First-principles data

| compound | symmetry | system | method | surface energy [J/m2] |
|---|---|---|---|---|
| Nb6InBi | Pm-3 | (221) surface | r2SCAN | 1.91 |
| Hf₃AsN(130) surface | Cmcm, orthorhombic | - | r2SCAN | 1.41 |